Calculated properties

| crystal | symmetry | method | result |
|---|---|---|---|
| Na2CaUO4 | P2/m | r²SCAN+U | field gradient Vzz (Ca) 2.52 ×10²¹ V/m²; field gradient's asymmetry (Ca) 0.41; quadrupole coupling size (Ca) 2.49 MHz; highest NQR line (Ca) 0.524 MHz |
| AlPSe3 | C2/m | r²SCAN+rVV10 | field gradient Vzz (Al) 1.49 ×10²¹ V/m²; field gradient's asymmetry (Al) 0.16; quadrupole coupling size (Al) 5.30 MHz; highest NQR line (Al) 1.58 MHz; field gradient Vzz (P) -8.57 ×10²¹ V/m²; field gradient's asymmetry (P) 0.03 |
| MgRh6Ir | #225 | DFT-r2SCAN | field gradient Vzz (Mg) 0.00 ×10²¹ V/m²; field gradient Vzz (Rh) 3.63 ×10²¹ V/m²; field gradient's asymmetry (Rh) 0.74; field gradient Vzz (Ir) 0.00 ×10²¹ V/m² |
| Au8Zn2Sb | #12 | DFT-r2SCAN | field gradient Vzz (Zn) -2.32 ×10²¹ V/m²; field gradient's asymmetry (Zn) 0.93; quadrupole coupling size (Zn) 6.83 MHz; highest NQR line (Zn) 1.83 MHz; field gradient Vzz (Sb) 5.87 ×10²¹ V/m²; field gradient's asymmetry (Sb) 0.45 |